1. m-HfO$_2$(010) with TiN(001) top and bottom electrodes and 3.7 additional O atoms per nm², Ti atom (bonded to 1 C at 1.88 Å and 5 N at 2.10 to 2.44 Å; bonded to the added C; 0.3 Å outside the electrode's outer plane) at C on O's site (2.2 Å into the monoclinic HfO2(010) from the electrode's outer plane) in a stack: PBEsol ΔSCF on r²SCAN geometries (remark: atoms' shifts narrowly missed their lab check; one small model of the interface) core-level Ti 2p binding-energy shift (relative to the same atom without the defect) -0.45 eV, initial-state part of the Ti 2p shift (relative to the same atom without the defect) -1.03 eV, final-state (screening) part of the Ti 2p shift (relative to the same atom without the defect) 0.58 eV